r²SCAN predicts that CuK2F8 (#12) has a site moments (Cu) of 0.52 μB.
r²SCAN predicts that PuBaK2F8 (#119) has a site moments (Pu) of 3.61 μB.
r²SCAN+rVV10 predicts that PuSc2Rb3Se6 (#12) has a site moments (Pu) of 4.80 μB.
r²SCAN+rVV10 predicts that BaEuSiS4 (P21/m) has a site moments (Eu) of 6.85 μB.
r²SCAN predicts that Hf5CoRu4 (P4/mmm) has a site moments (Co) of 1.53 μB.
r²SCAN predicts that PuAcYO6 (#163) has a site moments (Pu) of 2.05 μB and a site moments (O) of -0.07 μB.
r²SCAN predicts that MnHf3Sc3Te2 (#189) has a site moments (Sc) of 0.08 μB and a site moments (Mn) of 2.75 μB.
r²SCAN predicts that Zn2Au8Mn (#12) has a site moments (Mn) of 4.32 μB.
r²SCAN+rVV10 gives NpAgNaBr6 (#163) a site moments (Np) of 2.98 μB.
r²SCAN gives Fe14MnGe (#65) a site moments (Mn) of 3.08 μB and a site moments (Ge) of -0.12 μB.
r²SCAN+rVV10 gives Cs2LiCu2Br6 (C2/m) a site moments (Cu) of 0.29 μB.
r²SCAN+rVV10 predicts that Np3ThCs4Se8 (#166) has a site moments (Th) of 0.11 μB and a site moments (Np) of 3.80 μB.
r²SCAN gives CrInAc2S6 (#14) a site moments (Cr) of 2.76 μB.
r²SCAN gives Ga2Sc5 (#72) a site moments (Ga) of -0.05 μB.
r²SCAN gives CoIn4 (Im-3m) a site moments (Co) of 1.29 μB.
r²SCAN predicts that type III GdKP4O12 has a site moments (Gd) of 6.88 μB.